First-principles data

Within SCAN, monoclinic LaLuO8Ta2 (space group C2) (superlattice with 1/1 periodicity) (remark: doubtful) is found to have a CBM effective mass of 1.55 m_e. Within DFT (PBEsol), cubic CoRuSiZn (space group F-43m) is found to have an E_f of -0.39 eV/atom. trigonal C2GePb4Sn (space group P3m1) (superlattice with 1/1 periodicity) was studied in DFT (PBE), where its volume equals 26.1 Å3/atom. rhombohedral CoNiSi4 (space group R-3m) was studied in DFT (LDA), where its volume equals 12.3 Å3/atom. hexagonal Co2SSe (space group P-6m2) was studied in DFT (PBEsol), where its average DOS within approximately ±0.4 eV of the Fermi level equals 0.890 states/eV per atom. orthorhombic PbSSeSn (space group Pmn21) (superlattice with 4/4 periodicity) was studied in rVV10, where its CBM effective mass equals 0.28 m_e. Within DFT (PBEsol), MgZnSn2O6 (space group Pm) (1 + 1 superlattice) is found to have a calculated density of 5.950 g cm⁻³, an average nearest-neighbor distance of 2.033 Å, a unit-cell parameter a of 5.905 Å, a b of 3.419 Å, a lattice parameter c of 6.170 Å and a lattice angle β of the conventional cell of 108.6 °. Within SCAN, ScNbRu2 (space group Fm-3m) is found to have an average DOS within approximately ±0.4 eV of the Fermi level of 0.218 states/eV per atom.